Computed values

formula & space group & method & bulk modulus [GPa] \\
\hline
TaMo2CN2 & P-6m2 & PBEsol & 372 \\
RuCoNi2Si8 & P4mm & PET-OMat-S (machine-learned potential) & 151 \\